DFT results

[r²SCAN] orthorhombic RuSi2 (Cmce): lattice thermal conductivity along a at 300 K by the Boltzmann equation in r2SCAN = 21.38 W/(m K), lattice thermal conductivity along b at 300 K by the Boltzmann equation in r2SCAN = 19.62 W/(m K), lattice thermal conductivity along c at 300 K by the Boltzmann equation in r2SCAN = 18.79 W/(m K), free path beyond which half of the heat is carried at 300 K by the Boltzmann equation in r2SCAN = 65.1 nm, mean lattice thermal conductivity with one isotope of each element at 300 K by the Boltzmann equation in r2SCAN = 21.02 W/(m K), share of the heat-carrying phonons' scattering that is by four-phonon collisions at 300 K by the Boltzmann equation in r2SCAN = 2.0 %